DFT results

[DD-PBE0 on HSE06 geometries] ordered Hf0.5Zr0.5O2 in Pc, F_O-Mg_Hf pair, polar orthorhombic phase, Hf and Zr in alternate (001) planes, charge 0, spin 1/2, on the O site with 1 Hf and 2 Zr at a mean 2.11 Å, about C1 symmetry, nucleus: Hf with 7 O at 2.02 to 2.26 Å, 2.26 Å from the atom with the most spin (remark: this charge is never the stable one): spin-up minus spin-down electron count in the atom's Voronoi cell = -0.011 electrons
[r²SCAN on HSE06 geometries] α-Al2O3 in R-3c, Hf on Al's site next to N on O's site, charge +1, spin 1/2, about C1 symmetry, nucleus: Al with 5 O at 1.86 to 2.00 Å and 1 N at 1.91 Å, 1.91 Å from the atom with the most spin: ²⁷Al quadrupolar coupling constant = -5.08 MHz, spin-up minus spin-down electron count in the atom's Voronoi cell = -0.001 electrons
[HSE] interstitial H near the interface of SiO2 on the polar faces of Al0.25Ga0.75N, 2.4 Å into the amorphous SiO2 from interface 1, the metal face, (0001), of Al0.25Ga0.75N against SiO2, bonded to 1 O at charge +1, bonded to 1 Al + 1 Si at charge -1 (remark: one site in one model): total spin moment in charge state +1 = 0.00 μB, shortest bond length of the H atom, to O, charge state +1 = 0.966 Å, IAO atomic charge of H for the defect in charge state +1 = 0.43 e
[ωB97M-V//ωB97X-D3(BJ)] gas-phase dissociative ionization e⁻ + SeH(NMe2) → SeH + NMe2⁺ (rearranged) + 2 e⁻ (remark: not checked against measurements): thermochemical threshold E_th(0 K) = 7.73 eV